the transition state of the gas-phase ligand exchange Mo(N(CH3)2)4 + Si2H6 → MoH(N(CH3)2)3 + CH3N(CH3)SiH2SiH3 (elementary step 1/2, S = 1 spin surface) was studied in ωB97X-D3(BJ), where its Mo-N distance (bond that the reaction breaks) equals 2.04 Å, its Mo-N Mayer bond order (bond that the reaction breaks) equals 0.62, its Si-H distance (bond that the reaction breaks) equals 1.52 Å, its Si-H Mayer bond order (bond that the reaction breaks) equals 0.70, its Mo-H distance (bond that the reaction forms) equals 2.04 Å and its Mo-H Mayer bond order (bond that the reaction forms) equals 0.20.
Within DD-RSH-CAM, Co substituting for La in hexagonal lanthanum sesquioxide (remark: a further charge may be stable; this method missed its lab check) is found to have a highest stable charge of 3 e and a lowest stable charge of -4 e.